Calculated properties

## amorphous Al2O3 on an amorphous In3GaZn2O8 substrate, In atom (bonded to 4 O at 2.08 to 2.12 Å; 4.0 Å from the defect's centre; 0.8 Å into the amorphous Al2O3 from the interface) at an O vacancy with added H (charge +3; 2.2 Å into the amorphous In3GaZn2O8 from the interface) in a stack
HSE06 ΔSCF results
remark: atoms' shifts narrowly missed their lab check; one small model of the interface; includes a wider rearrangement of the stack; atoms move off their sites; the passivant doesn't stay bonded at the defect; includes this model's interface dipole
core-level In 3d binding-energy shift (relative to the mean line inside the amorphous In3GaZn2O8 without the defect): 1.66 eV

## a-InGaZnO4 (cooling rate 270 K/ps), O atom (bonded to 2 In and 2 Ga; 3.30 Å from the defect) at an O vacancy (charge +2; the missing O was bonded to 2 In and 1 Zn; nearest metals Zn at 2.0 Å, In at 2.0 Å, In at 2.6 Å, Ga at 3.1 Å and Ga at 3.2 Å)
DFT-r2SCAN results
remark: not checked against measurements; a learned potential made the glass; without the cell's charged background, about 0.2 eV higher per unit of positive charge; with the core hole its sign may differ
initial-state O 1s binding-energy shift (relative to its element's mean in the defect-free film): 0.40 eV
initial-state O 1s binding-energy shift (relative to the same atom without the defect): -0.05 eV

## m-phase HfO2 (P21/c) containing yttrium at 12.5% and tantalum at 12.5% of all cations, zero pressure, one Hf24Y4Ta4O64 SQS
r²SCAN+rVV10 results
mean static permittivity (at fixed strain): 18.4
lowest principal static permittivity (at fixed strain): 14.9
middle principal static permittivity (at fixed strain): 19.2
highest principal static permittivity (at fixed strain): 21.1

## surface-bound MoCl on silicon-terminated Mo5Si3(110)
rev-vdW-DF2 results
net Bader charge on the adsorbate: -0.01 e
work function change on adsorption (one adsorbate per 1.01 nm²): 0.37 eV
highest harmonic wavenumber of the adsorbate: 399 cm-1